Simulation summary

Formula & System & Theory & Remark & Theoretical band gap of the pristine host [eV] \\
\hline
β-Ga2O3 (C2/m) with 8.33% Zr occupancy of the Ga sublattice (N_Zr = 3.2×10²¹ cm⁻³) & dopants: neutral and periodic, site neighbors: 6 O, lattice: undoped r2SCAN, SOC: off & TASK on r²SCAN geometries & not checked against measurements & 4.060 \\